## gaseous GaO2, name: gallium dioxide
binary-encounter-Bethe (BEB) theory on Hartree-Fock orbitals with an ωB97M-V threshold results
remark: not checked against measurements
electron-impact ionisation rate coefficient for Maxwellian electrons at kT = 2 eV: 1.2e-16 m³/s
electron-impact ionisation rate coefficient for Maxwellian electrons at kT = 3 eV: 9.9e-16 m³/s
electron-impact ionisation rate coefficient for Maxwellian electrons at kT = 5 eV: 6.6e-15 m³/s